First-principles data

When KCaI2Br (P1) is calculated with LDA (remark: doubtful: it includes the strain energy of another functional's geometry), the mixing enthalpy with respect to R-3 KCaBr3 and R-3 KCaI3 is 7.004 meV/atom.